Simulation summary

Task: estimate the r2SCAN+U, at the ground state's structure result for BaP2N4 in P-31m.
Answer: Eu²⁺ 5d level depth below the CBM (est.) 1.07 eV

Q: What does PBE give for Sc3CoC4 in #71?
A: The net magnetic moment μ is 0.00 μ_B/atom.